Computed values

Si(100)-(2×1) with one NH2 and one H on each dimer (NH2 all on the same side of the row) and adsorbed HCOOH, not dissociated, surface concentration 0.85E14 cm-2; r2SCAN+rVV10 (remark: at best metastable, as a reacted form is lower in r2SCAN+rVV10); shortest O-H···N hydrogen bond length, from adsorbate H to acceptor N: 1.63 Å; largest change in O-H bond length on adsorption: 0.064 Å; largest change in C-O bond length on adsorption: -0.034 Å; largest change in C-H bond length on adsorption: 0.004 Å
HBr adsorbate on Si–CH3-functionalized α-cristobalite SiO2(101) (Si–CH3: 4.9 nm⁻²), not dissociated, surface concentration 0.61E14 cm-2; r2SCAN+rVV10; shortest Br-H···O hydrogen bond length, from adsorbate H to acceptor O: 1.92 Å; largest change in Br-H bond length on adsorption: 0.023 Å
HCl on GaN(0001) where each top Ga atom carries either OH (three in four) or H2O (one in four), not dissociated, surface concentration 0.95E14 cm-2; r2SCAN+rVV10 (remark: the slab has an unscreened polarization field; the surface is metastable, as it has a lower form; at best metastable, as a reacted form is lower in r2SCAN+rVV10); shortest Cl-H···O hydrogen bond length, from adsorbate H to acceptor O: 1.46 Å; largest change in Cl-H bond length on adsorption: 0.108 Å
O3 on the fully Si–OH terminated 4H-SiC(0001) surface, not dissociated, surface concentration 1.02E14 cm-2; r2SCAN+rVV10 (remark: the gap nearly closes, so it's sensitive to the cell and method; an idealized termination); shortest H···O hydrogen-bond distance (surface O-H donor): 2.11 Å; largest Δd(O-O) on adsorption: 0.009 Å
HCl adsorbed on fluorinated rutile TiO2(110), with 5.2 terminal F and 5.2 bridging F per nm², coverage 0.87 per nm², intact; r2SCAN+rVV10 (remark: the surface is metastable, as it has a lower form); shortest Cl-H···F hydrogen bond length, from adsorbate H to acceptor F: 2.10 Å; largest change in Cl-H bond length on adsorption: 0.006 Å
phenol adsorbed on amorphous Al2O3 with 7.2 OH per nm², not dissociated, surface concentration 0.90E14 cm-2; r2SCAN+rVV10 (remark: one small patch, and a learned potential made the glass; the surface is metastable, as it has a lower form); shortest H-bond length, O-H···O, measured from the adsorbate's H to the acceptor O: 1.68 Å; largest change in O-H bond length on adsorption: 0.039 Å
EtCOOH adsorbed on β-Si3N4(0001) with 6.0 F and 6.0 NH per nm², not dissociated, surface concentration 0.67E14 cm-2; r2SCAN+rVV10; shortest O-H···F hydrogen bond length, from adsorbate H to acceptor F: 1.86 Å; largest change in C-O bond length on adsorption: -0.019 Å
HF adsorbed on TiN(111), with a full layer of F in the places of the next N, coverage 1.08 per nm², intact; r2SCAN+rVV10 (remark: an idealized termination); shortest H-bond length, F-H···F, measured from the adsorbate's H to the acceptor F: 1.84 Å; largest change in F-H bond length on adsorption: 0.006 Å
H2O molecule adsorbed on an amorphous Si2N2O surface bearing 1.7 NH2, 3.4 OH and 3.4 NH per square nanometer, not dissociated, surface concentration 0.85E14 cm-2; r2SCAN+rVV10 (remark: one small patch, and a learned potential made the glass; the surface is metastable, as it has a lower form); shortest H···O hydrogen-bond distance (surface O-H donor): 1.62 Å; largest change in O-H bond length on adsorption: 0.016 Å
HCl adsorbed on Cu(100), with half a layer of Cl in fourfold hollows (c(2×2)), not dissociated, surface concentration 0.99E14 cm-2; r2SCAN+rVV10; shortest H-bond length, Cl-H···Cl, measured from the adsorbate's H to the acceptor Cl: 2.49 Å; largest change in Cl-H bond length on adsorption: 0.006 Å
MeOH adsorbed on hydroxylated rutile SnO2(110), with 4.7 terminal OH and 4.7 bridging OH per nm², not dissociated, surface concentration 0.78E14 cm-2; r2SCAN+rVV10; shortest H···O hydrogen-bond distance (surface O-H donor): 1.65 Å; largest change in O-H bond length on adsorption: 0.022 Å; largest change in C-O bond length on adsorption: 0.003 Å; largest change in C-H bond length on adsorption: -0.002 Å
SiCl4 on a Si0.5Ge0.5(100) slab with Si-bound OH and Ge-bound H on each dimer, on alternating sides of the row, not dissociated, surface concentration 0.82E14 cm-2; r2SCAN+rVV10 (remark: one random arrangement of the alloy); shortest H···Cl hydrogen-bond distance (surface O-H donor): 2.57 Å; largest change in Si-Cl bond length on adsorption: 0.009 Å